(111) surface of silicon with every outermost atom terminated by a single hydrogen atom, etch step (*Si)SiH2Cl → *SiCl + SiH2(g) (SiH2 leaving), computational cell spanning 1.15 nm² in the surface plane | r2SCAN+rVV10 | change in the cell's outward dipole (after the step, with any gaseous product gone, from the surface before the step) -0.03 e Å
OH-terminated SiO₂(101) (α-cristobalite, single silanols, 4.9 OH nm⁻²), etch step (*O)3Si(OCH3) + H2O(g) → (*O)2Si(OCH3)(OH) + *OH (H2O breaking the Si-O back bond), computational cell spanning 1.63 nm² in the surface plane | r2SCAN+rVV10 | change in the cell's outward dipole (with the products adsorbed, from the surface before the step) 0.09 e Å
dimerized Ge(100)-(2×1) with one terminal Ge-H bond per dimer atom, etch step (*Ge)GeF3 + HF(g) → *GeH + GeF4(g) (HF breaking the last Ge-Ge back bond; once the site has reacted with 2 HF), computational cell spanning 1.28 nm² in the surface plane | r2SCAN+rVV10 (remark: may include the relief of strain in an etched pit) | change in the cell's outward dipole (after the step, with any gaseous product gone, from the surface before the step) 0.38 e Å